First-principles data

PBEsol ΔSCF on r2SCAN+rVV10 geometries predicts that a surface W atom (bonded to O and 10 W, and to C of the adsorbate; 1.1 Å below the adsorbate-free surface's top heavy atom; one of 2 alike) beside reacted Mo(CO)6 (split into C5MoO5 (on O) and CO (on W)) on W(110) slab with a p(2×1) array of O adatoms in threefold-coordinated hollows (½ monolayer) (coverage 0.88 per nm²) (remark: its lab check passed, but had no case like this; other products may be lower) has an EB(W 4f7/2) (EF = 0, calibrated to one experimental line) of 31.47 eV and a W 4f7/2 core-level shift with respect to the substrate line of 0.08 eV.